When the (211) KIn2Bi3 surface (P-421m) is calculated with r²SCAN+rVV10, the surface formation energy is 0.45 J m⁻².

We ran HSE06 with spin-orbit coupling where it matters, averaged at 300 K, over all directions on alpha-silver gallium oxide (R-3m) (carriers: holes) and found that its avg. m_h* at the HSE06 level is 0.95 m0.

We ran HSE06 on ZrSn2F8 (P-1) and found that its computed minimum direct energy gap is 5.21 eV.

When interstitial Ar in Co6Al19 (C2/m) is calculated with r2SCAN, the net spin moment change of the simulation cell after inserting one argon atom is 0.00 μB.